| compound | space group | functional | remark | result |
|---|---|---|---|---|
| K2Te4O9 | P21/c | r2SCAN | - | theoretical smallest direct gap including spin–orbit coupling (SOC) 3.40 eV |
| AlPd6Sc2 | R-3m | r2SCAN | - | real part of the dielectric constant at a wavelength of 633 nm 3.7; imaginary permittivity ε″ at 633 nm 25 |
| InSn2Se3 | Immm | r2SCAN+rVV10 | - | average atomic basin volume of indium from Bader analysis 21.8 Å³; average atomic basin volume of tin from Bader analysis 23.1 Å³; average atomic basin volume of selenium from Bader analysis 29.7 Å³ |
| Sn3GaY4 | Pmm2 | r2SCAN | - | Fermi-level density of states 0.56 per eV per atom |
| Ba2Ag2CuZnF14 | C2/c | r2SCAN+U | - | average atomic basin volume of silver from Bader analysis 12.3 Å³; average atomic basin volume of barium from Bader analysis 23.0 Å³; average atomic basin volume of copper from Bader analysis 9.0 Å³; average atomic basin volume of zinc from Bader analysis 9.3 Å³; average atomic basin volume of fluorine from Bader analysis 13.2 Å³ |
| Sn2CdS3 | Imm2 | r2SCAN+rVV10 | - | CB effective mass m_n* within the layers 0.52 m_0; n-type DOS effective mass 0.33 m_0; N_C (300 K) 4.9e+18 cm⁻³; energy separation between the two lowest conduction bands 2.35 eV; valence-band hole effective mass 0.60 m_0; hole effective mass parallel to the layers 0.45 m_0 |
| GaCaBa | C2/m | r2SCAN | - | shortest Ga–Ga distance 3.06 Å; Ca–Ga nearest-neighbor distance 3.11 Å; Ba–Ga nearest-neighbor distance 3.50 Å |
| PbCaBr4 | P2/m | HSE06 | - | theoretical smallest direct band-gap energy E_g,dir 4.38 eV; theoretical SOC-corrected band gap 3.55 eV; theoretical smallest direct gap including spin–orbit coupling (SOC) 3.67 eV |
| La2Si2I | Imma | r2SCAN+rVV10 | - | average La Bader charge 1.41 e; average Si Bader charge -1.02 e; average I Bader charge -0.77 e |
| La3SnO | Cmmm | r2SCAN+rVV10 | - | imaginary part of the interband dielectric function at 0.5 eV 60; imaginary part of the interband dielectric function at 0.75 eV 49; imaginary part of the interband dielectric function at 1 eV 27; imaginary part of the interband dielectric function at 1.25 eV 20; imaginary part of the interband dielectric function at 1.5 eV 19; imaginary part of the interband dielectric function at 2 eV 15 |
| Ga2InBa5 | I4/mcm | r2SCAN | - | heat of formation -0.41 eV atom⁻¹ |
| NiZrAs | P-6m2 | r2SCAN | - | As 4p orbital occupancy per atom 3.8; occupied As 4p band center relative to the Fermi level -4.57 eV |
| RhHf3O | Cmcm | r2SCAN | - | elastic stiffness constant C44 68.7 GPa; elastic stiffness constant C55 106 GPa; elastic stiffness constant C66 108 GPa |
| Li2HgNiF6 | P21/c | r2SCAN+U shifted to the HSE06 gap | - | n_∞ 1.59; ion-clamped dielectric constant 2.54; refractive index at 589 nm 1.61; long-wavelength birefringence 0.039; 589 nm birefringence 0.042; V-number 42 |
| HfCe2Ca3P6 | C2/m | r2SCAN | - | energy above hull (E_hull) 13 meV atom⁻¹; cohesive energy 4.90 eV atom⁻¹; density 4.52 g/cm³; E_form (SOC) -1.494 eV atom⁻¹ |
| Tl4OBrF | P21/m | r2SCAN+rVV10 | - | V_zz(O) -1.22 ×10²¹ V/m²; EFG asymmetry parameter η at the O site 0.56; magnitude of the O quadrupole coupling constant 0.752 MHz; position of the highest-frequency peak in the oxygen NQR spectrum 0.214 MHz; V_zz(Br) -6.58 ×10²¹ V/m²; EFG asymmetry parameter η at the Br site 0.14 |
| Ga2Cr3TiC2 | P3m1 | r2SCAN | metallic, and in good metals electrons carry most of the heat | B/G ratio 1.39; longitudinal speed of sound 6.60 km/s; transverse sound velocity 4.00 km/s; average elastic wave velocity v_m 4.42 km/s; Debye characteristic temperature 570 K; lower limit of lattice thermal conductivity 1.5 W/(m·K) |
| Eu3Ge2As4 | P21/c | r2SCAN+rVV10 | - | As 4s orbital occupancy per atom 1.5; occupied As 4s band center relative to the Fermi level -10.99 eV; As 4p orbital occupancy per atom 3.7; occupied As 4p band center relative to the Fermi level -2.88 eV |
| SnFeSc2C | P4/mmm | r2SCAN | - | average atomic basin volume of scandium from Bader analysis 10.9 Å³; average atomic basin volume of iron from Bader analysis 14.7 Å³; average atomic basin volume of tin from Bader analysis 31.8 Å³; average atomic basin volume of carbon from Bader analysis 14.4 Å³ |
| Fe9Mo2Zr | R-3m | r2SCAN | - | cell volume per atom 13.3 Å³ per atom |
| CoNiTeO6 | P42nm | r2SCAN+U | - | magnetic moment per atom 0.33 μB per atom |
| ThKCsF6 | P-31c | r2SCAN | - | Th 5f orbital occupancy per atom 0.6; centroid of the occupied Th 5f PDOS (E_VBM = 0) -0.83 eV; F 2p orbital occupancy per atom 5.6; centroid of the occupied F 2p PDOS (E_VBM = 0) -0.92 eV |
| LiPuBr5 | C2/c | r2SCAN+U | - | V_zz(Li) -0.029 ×10²¹ V/m²; EFG asymmetry parameter η at the Li site 0.44; magnitude of the Li quadrupole coupling constant 0.028 MHz; position of the highest-frequency peak in the lithium NQR spectrum 0.014 MHz |
| NbHf3Sc4N8 | R-3m | r2SCAN | - | Fermi-level density of states 0.26 per eV per atom |
| Zn9Mg4Ba | I4/mcm | r2SCAN | - | real part of the dielectric constant at a wavelength of 633 nm -12; imaginary permittivity ε″ at 633 nm 28 |
| C4H4Ag2O4S | P21/c | r2SCAN+rVV10 | - | H–C nearest-neighbor distance 1.09 Å; C–O nearest-neighbor distance 1.25 Å; C–S nearest-neighbor distance 1.81 Å; Ag–O nearest-neighbor distance 2.23 Å |
| Sr2Pt2Sn | Immm | r2SCAN | - | average atomic basin volume of strontium from Bader analysis 19.2 Å³; average atomic basin volume of platinum from Bader analysis 28.9 Å³; average atomic basin volume of tin from Bader analysis 29.2 Å³ |
| FrPdF3 | Pm-3m | r2SCAN | - | electron effective mass 1.90 m_0 |
| In2ScLa2 | C2/m | r2SCAN | - | In 5s orbital occupancy per atom 1.2; occupied In 5s band center relative to the Fermi level -5.28 eV; In 5p orbital occupancy per atom 2.5; occupied In 5p band center relative to the Fermi level -1.18 eV |
| AlGaAg | P3m1 | r2SCAN | - | imaginary part of the interband dielectric function at 3 eV 13; imaginary part of the interband dielectric function at 5 eV 2.7 |
| AgYBaTe2Se | Cmcm | r2SCAN+rVV10 | - | V_zz(Y) 1.50 ×10²¹ V/m²; EFG asymmetry parameter η at the Y site 0.81; V_zz(Te) 12.0 ×10²¹ V/m²; EFG asymmetry parameter η at the Te site 0.20; V_zz(Se) 7.17 ×10²¹ V/m²; EFG asymmetry parameter η at the Se site 0.96 |
| Ti2Mn6Ca7SrO24 | Amm2 | r2SCAN+U shifted to the HSE06 gap | - | n_∞ 2.47; ion-clamped dielectric constant 6.12; refractive index at 589 nm 2.72; long-wavelength birefringence 0.046; 589 nm birefringence 0.085; direct optical absorption onset E_onset at 1 μm⁻¹ 2.52 eV |